CS2 [Cmce] | r²SCAN+rVV10 | minimum C–S interatomic distance 1.55 Å
CH5NaO6P2 [P21/c] | r²SCAN+rVV10 | formation energy per atom -1.5 eV per atom
Cs2KSn2Cl7 [I4/mmm] | r²SCAN+rVV10 | Cs 5p orbital occupancy per atom 6.0 | VBM-referenced center of mass of the occupied Cs 5p partial DOS -8.98 eV | K 3p orbital occupancy per atom 6.0 | VBM-referenced center of mass of the occupied K 3p partial DOS -14.93 eV | Sn 5s orbital occupancy per atom 1.9 | VBM-referenced center of mass of the occupied Sn 5s partial DOS -5.70 eV
HfCu2 [P6/mmm] | r2SCAN meta-GGA | orbital-resolved DOS at E_F for Hf 5d (eV⁻¹ per Hf atom) 0.80 | orbital-resolved DOS at E_F for Cu 3d (eV⁻¹ per Cu atom) 0.075
SrCaB2O5 [Pbca] | r2SCAN meta-GGA | average Sr Bader charge 1.67 e | average Ca Bader charge 1.62 e | average B Bader charge 2.41 e | average O Bader charge -1.62 e
Na3Tl3OsO8 [C2/m] | r2SCAN meta-GGA | valence-band separation E_v1 − E_v2 within the VBM spin channel 0.07 eV
Ni3Pt4Si [I4/mmm] | r2SCAN meta-GGA | Ni 3d orbital occupancy per atom 8.8 | occupied Ni 3d band center relative to the Fermi level -1.90 eV | Pt 5d orbital occupancy per atom 9.0 | occupied Pt 5d band center relative to the Fermi level -4.02 eV | Si 3p orbital occupancy per atom 2.8 | occupied Si 3p band center relative to the Fermi level -5.68 eV
CsLuCoSe3 [Cmcm] | r²SCAN+rVV10 | average Cs Bader charge 0.81 e | average Lu Bader charge 1.90 e | average Co Bader charge 0.70 e | average Se Bader charge -1.14 e